DFT results

| Formula | Case | Functional | Remark | Result |
|---|---|---|---|---|
| amorphous InGaZnO4 of low density (5.53 g/cm³) | O atom (bonded to 1 In, 1 Ga and 2 Zn; 3.44 Å from the defect) at interstitial H (charge -1; as a hydroxyl; nearest metals Zn at 2.6 Å, In at 2.8 Å, Ga at 2.9 Å, Ga at 2.9 Å and In at 3.1 Å) | HSE06 on r2SCAN geometries | such values missed their lab check; a learned potential made the glass; it may ionize in a larger cell; metals trap two of the electrons, and in HSE06 such forms are almost never as stable as charge +1 | oxygen-17 quadrupolar coupling C_Q -3.68 MHz |
| gas-phase electron-impact dissociative ionization IrOF + e⁻ → O⁺ + IrF + 2e⁻ | - | r2SCAN-D4//ωB97X-D3(BJ) | not checked against measurements; includes a large, rough spin-orbit shift | 0 K thermochemical threshold energy 19.73 eV |
| surface reaction C<sub>2</sub>H<sub>5</sub>* + O* ⟶ C<sub>2</sub>H<sub>4</sub>* + OH* on the Rh(211) slab | - | rev-vdW-DF2 | not checked against measurements | ΔE<sub>rxn</sub> (species adsorbed separately) -0.54 eV |
| rock salt MgO | point defect Ge<sub>Mg</sub>, +2 charge state, 1 × 10²⁰ defects per cm³, excluding phonon scattering by free carriers | r2SCAN + T-matrix and Boltzmann transport | this method missed its lab check on dopants that give free carriers; the defect's scattering is probably a little low | average phonon-defect scattering rate at 2 THz due to force-constant changes only 0.16 ns⁻¹; average phonon-defect scattering rate at 3 THz due to force-constant changes only 0.72 ns⁻¹; average phonon-defect scattering rate at 4 THz due to force-constant changes only 2.0 ns⁻¹; average phonon-defect scattering rate at 6 THz due to force-constant changes only 31 ns⁻¹; average phonon-defect scattering rate at 8 THz due to force-constant changes only 90 ns⁻¹; average phonon-defect scattering rate at 12 THz due to force-constant changes only 140 ns⁻¹ |